Calculated properties

B3LYP-D4/C-PCM predicts that the second intermediate in the aqueous cleavage of the Si-N bond of Si(NH2)3-N(SiH3)2 (a cluster model of silicon nitride) by H2F3⁻ (3 further explicit waters, etchant at 1 mol/L, associative path; at this point: adduct) has a Si(central)–N(leaving) bond length of 1.881 Å, a length of the new Si-F bond of 1.717 Å and a ∠(new bond, bond to LG) of 88 degrees. B3LYP-D4/C-PCM predicts that the first intermediate in the aqueous cleavage of the Si-N bond of SiF3-N(SiH3)2 (a cluster model of silicon nitride) by HF with H3O⁺ (3 further explicit waters, etchant at 1 mol/L, its parts already together, associative path; at this point: adduct) has a Si(central)–N(leaving) bond length of 1.724 Å.